DFT results

| Formula | Case | Functional | Remark | ΔE_sub of Ir relative to the most stable Ir state there [eV] |
|---|---|---|---|---|
| Ir atom migration along the coincidence-matched Rh(111)/TiN(111) heterointerface with Ti-terminated TiN | 16:13 supercell match, relative rotation 13.9°, with the strain (-0.4% and -0.4%) applied to TiN | PBEsol | the same calculation in r2SCAN missed its lab check; an idealized interface | 0.00 |